crystal	symmetry	system	functional	remark	result
Dy2CoTl8	P4/mmm	-	PBE	-	volume 25.7 Å³ per atom
trigonal TiMoSeTe3	P3m1	-4.5% uniaxial strain along [11-20], other dimensions held	vdW-DF-cx	doubtful	density of states within about 0.2 eV of the Fermi level 0.352 states/eV per atom
rhombohedral Ca-Mg-Tl compound Ca6MgTl	R-3m	+3% biaxial strain in the (0001) plane, other dimensions held	r2SCAN	-	density of states within about 0.2 eV of the Fermi level 0.688 states/eV per atom; energy relative to the unstrained cell 9.964 meV/atom; mean in-plane stress, positive in tension 1.534 GPa
GaAl3N4	P-43m	+1% biaxial strain in the (001) plane	PBE	-	density 3.893 g/cm³; mean distance to the nearest neighbour 1.920 Å; shortest distance from N to its first shell of neighbours 1.912 Å; longest distance from N to its first shell of neighbours 1.974 Å; strain normal to the (001) plane -1.067 %
monoclinic ordered Sn0.25Ge0.125Si0.625	Pm	-	SevenNet-l3i5 (machine-learned potential)	-	energy of formation 0.13 eV per atom
orthorhombic W-Cu-Co compound W2Cu3Co3	Amm2	-	PET-OMat-S (machine-learned potential)	-	shear modulus (Hill average) 77.95 GPa; Young's modulus (Hill average) 208.7 GPa; Poisson's ratio (Hill average) 0.339; longitudinal speed of sound in a polycrystal 5.065 km/s; transverse speed of sound in a polycrystal 2.500 km/s; elastic Debye temperature 362.6 K
rhombohedral ordered Sc0.8In0.2N	R-3m	+2% biaxial strain in the (0001) plane	PBEsol	-	volume 11.8 Å³ per atom
hexagonal Co-Fe compound CoFe	P-6m2	-	PBEsol	-	energy of formation 0.12 eV per atom
orthorhombic lead hafnium tin oxide Pb2HfSnO6	Amm2	-	PBEsol	-	volume 13.9 Å³ per atom
hexagonal lutetium scandium sulfide Lu3Sc5S	P-62m	-	PBE	-	density of states within about 0.2 eV of the Fermi level 1.273 states/eV per atom
D022 TiAl3	-	at 6 GPa	PBEsol	-	lowest optical phonon at the zone centre (negative if imaginary) 218.9 cm⁻¹
CsCl-type LuAu	-	+3% biaxial strain in the (001) plane	WC	doubtful	energy relative to the unstrained cell 9.171 meV/atom